TiSi (No. 62), Ni solute, chemical potentials bounded by the elemental phases or spontaneous vacancy formation, competing compounds not considered by optB86b-vdW on r²SCAN geometries (remark: the same calculation in r2SCAN missed its lab check; this route is in doubt) -> Ti-rich equilibrium activation enthalpy of diffusion via V_Si, with its most stable site as the zero of energy 3.83 eV, Si-rich equilibrium activation enthalpy of diffusion via V_Si, with its most stable site as the zero of energy 5.49 eV
NiSi (No. 62), Rh solute, chemical potentials bounded by the elemental phases or spontaneous vacancy formation, competing compounds not considered by RPBE on r²SCAN geometries (remark: the same calculation in r2SCAN missed its lab check; may not be converged with the cell's size; this route is in doubt) -> Ni-rich equilibrium activation enthalpy of diffusion via V_Si, with its most stable site as the zero of energy 2.44 eV, Si-rich equilibrium activation enthalpy of diffusion via V_Si, with its most stable site as the zero of energy 5.22 eV
RuSi (Pm-3m), dissolved Li, rich limits set by the pure elements or spontaneous vacancies, ignoring other compounds by optB86b-vdW on r²SCAN geometries (remark: the same calculation in r2SCAN missed its lab check; may not be converged with the cell's size; this route is in doubt) -> Ru-rich equilibrium activation enthalpy of diffusion via V_Si, with its most stable site as the zero of energy 2.49 eV, Si-rich equilibrium activation enthalpy of diffusion via V_Si, with its most stable site as the zero of energy 3.09 eV